Computed values

Within HSE06-D3(BJ)//r2SCAN+rVV10, the etch step (*O)SiCl3 + HCl(g) + H2O(g) → *OH + H2O(g) + SiCl4(g) (HCl breaking the last Si-O back bond, with H2O as the proton's relay; once the site has reacted with 2 HCl) on amorphous SiO2 slab terminated with OH at an areal density of 4.1 nm⁻² (Si site, starting coordination 1 O (1.61 Å) + 3 Cl (2.01, 2.03, 2.04 Å), rupture of the 1.61 Å bond, lateral cell area 1.45 nm²) (remark: not checked against measurements; one patch of a glass that a learned potential made; one site of one small amorphous model; the surface is metastable, as it has a lower form) is found to have a ΔE (separated reactants → separated products) of 0.29 eV, a reaction energy from separated reactants to adsorbed products of -0.36 eV and an E(both gaseous products desorbed) − E(both adsorbed) of 0.65 eV. CH3Cl* → CH3* + Cl* on Ir(111) was studied in rev-vdW-DF2 (remark: not checked against measurements), where its ΔE of reaction with adsorbates at infinite separation equals -0.98 eV. The etch step Br2(g) → Br (near the surface, with no covalent bond to it) + Br (on its neighbour Si), with none of the surface's bonds parted, where Br isn't free, but shares its unpaired electron with Br, 2.9 Å away (the first reaction of Br2 near the Si-Si back bond of (*Si)2(*SiBr)SiBr) on Si(100)-(2×1):Br with one Br on each dimer atom (A = 1.18 nm² per surface cell) was studied in r2SCAN+rVV10 (remark: not checked against measurements; a structure isn't fully relaxed), where its reaction energy ΔE_r from the isolated reactants to the product equals 1.21 eV. the reaction TiF(a) → Ti(a) + F(a) on Ti5Si3(0001) with a mixed Si/Ti termination was studied in rev-vdW-DF2 (remark: this method puts whole depositions too far uphill; the program warned about an electronic state), where its ΔE of reaction with adsorbates at infinite separation equals -0.30 eV. The reaction MoO2Cl2 → MoO2Cl* + Cl* at a full inhibitor layer of 1,3-dimethylimidazol-2-ylidene (bound by IMe → C5H7N2* + ½ H2; 2.6 per nm²), less one molecule per cell, on bare Mo(110) slab (slab cell with a surface area of 1.54 nm²) was studied in rev-vdW-DF2//r2SCAN+rVV10 (remark: not checked against measurements; its electronic state is in doubt), where its reaction energy with the products still adsorbed, referenced to the separated reactants equals -4.14 eV. Within r2SCAN+rVV10//rev-vdW-DF2, the surface dissociation step Ti(C6H6)(NH3)* + * → Ti(C6H6)(NH2)* + H* on N/Ti-terminated TiN(100) (remark: this method puts whole depositions too far uphill) is found to have a ΔE of reaction with adsorbates at infinite separation of -0.75 eV. Within optB88-vdW//rev-vdW-DF2, the reaction SiClI* → SiCl* + I* on Ru/Si-terminated CsCl-type RuSi(110) (remark: not checked against measurements) is found to have a ΔE of reaction with adsorbates at infinite separation of -0.30 eV. the reaction BCl* → B* + Cl* on Ni(111) was studied in r2SCAN+rVV10//rev-vdW-DF2 (remark: not checked against measurements), where its ΔE of reaction with adsorbates at infinite separation equals 0.20 eV. the reaction SiCl(CH3)2* → Si(CH3)2* + Cl* on Ru(0001) was studied in optB88-vdW//rev-vdW-DF2 (remark: not checked against measurements), where its ΔE of reaction with adsorbates at infinite separation equals -0.55 eV. Within rev-vdW-DF2//r2SCAN+rVV10, the reaction O-H* + Ru(EtCp)(NC4H4) → O-Ru(NC4H4)* + EtCpH (Ru(EtCp)(NC4H4) = (ethylcyclopentadienyl)(pyrrolyl)ruthenium) on a-TiO2 slab with 4.1 surface OH per nm² (slab cell with a surface area of 1.46 nm²) (remark: not checked against measurements; one patch of a glass that a learned potential made; other bonds change too) is found to have a ΔE_rxn (separated reactants → separated products) of 3.15 eV and a product desorption energy of 3.06 eV. Within rev-vdW-DF2//r2SCAN+rVV10, the reaction O-H* + Mo(NtBu)2(NMe2)2 → O-Mo(NtBu)(NHtBu)(NMe2)2* (Mo(NtBu)2(NMe2)2 = bis(tert-butylimido)bis(dimethylamido)molybdenum) on amorphous WO3 slab with a surface OH density of 4.1 per nm², modeling the native oxide on tungsten (slab cell with a surface area of 1.46 nm²) (remark: not checked against measurements; one patch of a glass that a learned potential made) is found to have a reaction energy with the products still adsorbed, referenced to the separated reactants of -1.66 eV. The reaction Ge-H* + SnCl4 → Ge-Cl* + SnHCl3 on Ge(100)-(2×1):H with one H per dimer atom (slab cell with a surface area of 1.28 nm²) was studied in rev-vdW-DF2//r2SCAN+rVV10 (remark: not checked against measurements), where its reaction energy with the products still adsorbed, referenced to the separated reactants equals -0.41 eV, its ΔE_rxn (separated reactants → separated products) equals -0.13 eV and its product desorption energy equals 0.28 eV. Within RPBE//rev-vdW-DF2, CH3CHCH2* → CH3CHCH* + H* on W(110) (remark: not checked against measurements) is found to have a ΔE of reaction with adsorbates at infinite separation of -0.65 eV. Within RPBE//rev-vdW-DF2, the reaction Al(CH3CH(CH2)CH3)2(iPr-amd)* → Al(CH3CH(CH2)CH3)2* + iPr-amd* on Al-terminated θ-CuAl2(001) (iPr-amd: N,N'-diisopropylacetamidinate) (remark: this method puts whole depositions too far uphill) is found to have a ΔE of reaction with adsorbates at infinite separation of -0.14 eV. Within RPBE//rev-vdW-DF2, HI* → H* + I* on Si-terminated tetragonal MoSi2(112) with 14.5 preadsorbed O atoms per nm² (lateral cell area: 1.24 nm²) (remark: not checked against measurements; the surface itself rearranges; the layer has a lower arrangement that the search missed; may include a further rebuilding of the surface; the products may have a lower form, or attract) is found to have a ΔE of reaction with adsorbates at infinite separation of -1.51 eV. Within r2SCAN+rVV10, the reaction SiH2Cl2 → SiH2Cl* + Cl* on pristine Si0.5Ge0.5(100) with tilted dimers in a p(2×2) arrangement (slab cell with a surface area of 1.22 nm²) (remark: not checked against measurements; one random arrangement of the alloy) is found to have a reaction energy with the products still adsorbed, referenced to the separated reactants of -1.84 eV.